crystal & symmetry & system & theory & remark & highest optical phonon frequency at Γ [cm^-1] \\
\hline
CuCoW & Imm2 & on the lattice of WCoPt & PET-OMat-S (machine-learned potential) & without LO-TO splitting & 205 \\
Zr2GeC & R3m & on the lattice of Ti2GeC & MACE-MPA-0 (machine-learned potential) & without LO-TO splitting & 665 \\
Zn2ScPd2 & C2/m & on the lattice of Mg2ScPd2 & MACE-MPA-0 (machine-learned potential) & without LO-TO splitting & 157 \\
MoSi2C3 & P3m1 & - & hybrid DFT (HSE06) & without LO-TO splitting & 816 \\
CdCN2 & R-3m & -0.75% uniaxial strain along [1-100] & DFT-PBEsol & without LO-TO splitting & 2044 \\
Sn2ZrHfS8 & C2/m & - & MACE-MPA-0 (machine-learned potential) & without LO-TO splitting & 319 \\
Mg2CaP2O8 & P-3 & - & DFT (r2SCAN) & without LO-TO splitting & 1197 \\
Sn2Ni2PbO7 & I4/mmm & - & SevenNet-0 (machine-learned potential) & not the ground state; without LO-TO splitting & 701 \\
Zn3Pd2Sc & P4mm & - & MACE-MPA-0 (machine-learned potential) & without LO-TO splitting & 209 \\
AlCuTe2 & R3m & +1.5% uniaxial strain along [1-100] & PET-OMAD-S (machine-learned potential) & without LO-TO splitting & 364 \\
YSi2 & P6/mmm & +0.8% uniaxial strain along [0001] & SOGGA & without LO-TO splitting & 432 \\
ScErO2 & R-3m & - & PET-OMat-S (machine-learned potential) & without LO-TO splitting & 628 \\
CuPdSr2 & R3m & - & DFT-PBEsol & without LO-TO splitting & 201 \\
Sn6AuNi5 & R-3 & at 8 GPa & DFT-PBEsol & without LO-TO splitting & 289 \\
In3AuBa2 & Cm & - & DFT (r2SCAN) & without LO-TO splitting & 140 \\
GaInKNaF6 & F-43m & +3% shear strain between [001] and [110] & PET-OMat-S+D3(BJ) (machine-learned potential) & without LO-TO splitting & 512 \\